Crystal & Space group & System & Theory & Mean copper binding energy at interstitial sites [eV] & Relative volume change on filling with copper [%] & Calculated E$_{g}$ after Cu filling [eV] \\
\hline
Ta$_{2}$Au$_{3}$Cu$_{3}$Se$_{8}$ & R3m & element: Cu & hybrid DFT (HSE06) & -0.62 & 10.3 & 0.74 \\